First-principles data

We ran PBEsol+U on Gd substituting for In in AuIn2 (space group Fm-3m) (1 in 16) and found that its spin polarisation near the Fermi level is 2.33 %, its net spin moment of the cell is 7.443 μB and its largest spin moment on one atom is 6.963 μB.
When Zn substituting for Cu in RhCuSe4 (space group P2/m) (1 in 4) is calculated with DFT-PBEsol, the substitution energy is -0.21 eV.
When a lead-for-hafnium substitution in HfNb<sub>5</sub>C<sub>3</sub>N<sub>3</sub> (space group P3m1) (1 of 4 replaced) is calculated with N12 (remark: doubtful: it includes the strain energy of another functional's geometry), the substitution energy is 8.19 eV.
When the (110) surface of Y2Sb (space group Pnma) (7.6 Å film) is calculated with SevenNet-l3i5 (machine-learned potential), the surface energy is 0.72 J/m2.
When ErAuCu4 (space group F-43m) is calculated with DFT-PBEsol, the density of states within about 0.4 eV of the Fermi level is 1.199 states/eV per atom, the spin polarisation near the Fermi level is -60.32 % and the largest spin moment on one atom is 2.598 μB.
We ran EAM (force field) on Co<sub>3</sub>Ni<sub>2</sub>Ag (space group P-6m2) and found that its shear modulus (Hill average) is 46.88 GPa, its Young's modulus (Hill average) is 126.5 GPa, its elastic constant C11 is 209.6 GPa, its elastic constant C12 is 121.3 GPa, its elastic constant C13 is 89.22 GPa and its elastic constant C33 is 243.9 GPa.
We ran optPBE-vdW on a neutral missing antimony atom (site 3 of 4) in In<sub>4</sub>AlPSb<sub>4</sub> (space group R3m) (30-atom supercell) and found that its density of states within about 0.4 eV of the Fermi level is 0.157 states/eV per atom.
When RhNi<sub>3</sub>Cu<sub>3</sub> (space group Cm) is calculated with PBEsol+DMFT, the largest lasting moment of a d shell in the paramagnet is 0.344 μB, the largest instantaneous moment of a d shell is 1.266 μB and the mass enhancement of the quasiparticles is 1.927.
When CrNiN<sub>2</sub> (space group I-42d) is calculated with SevenNet-l3i5 (machine-learned potential), the elastic constant C44 is 31.06 GPa, the Poisson's ratio (Hill average) is 0.405, the longitudinal speed of sound in a polycrystal is 5.504 km/s, the transverse speed of sound in a polycrystal is 2.198 km/s and the elastic Debye temperature is 341.6 K.
When Ti substituting for V (14-fold site) in V3Cr (space group P4/mmm) (1 in 24) is calculated with DFT-PBEsol, the density of states within about 0.4 eV of the Fermi level is 1.374 states/eV per atom.
When a neutral rhodium antisite on the silicon site in MgRhSi<sub>2</sub> (space group Cmcm) (32-atom simulation cell, with respect to the elemental phases) is calculated with r2SCAN+SOC (remark: doubtful: it includes the strain energy of another functional's geometry), the defect formation energy is 0.05 eV.
We ran DFT-PBEsol on the (010) facet of dimagnesium silicate (space group Fddd) (4.7 Å slab) and found that its ionization energy is 7.19 eV.
We ran DFT (LDA) on the (110) facet of MgZr<sub>2</sub>Mo (space group P4/mmm) (9.6 Å slab) and found that its work function is 4.51 eV.
We ran DFT-PBEsol on CdSnPAs (space group I212121) and found that its shear modulus (Hill average) is 26.58 GPa, its Young's modulus (Hill average) is 69.36 GPa, its Poisson's ratio (Hill average) is 0.305, its longitudinal speed of sound in a polycrystal is 4.230 km/s, its transverse speed of sound in a polycrystal is 2.241 km/s and its elastic Debye temperature is 250.3 K.
We ran DFT (r2SCAN) on the (11-20) surface of Ga2Al3As2Sb3 (space group R3m) (4.2 Å film) and found that its ionization energy is 5.43 eV.
We ran hybrid DFT (HSE06) on Zr<sub>2</sub>In (space group C2/m) and found that its density of states within about 0.2 eV of the Fermi level is 0.442 states/eV per atom.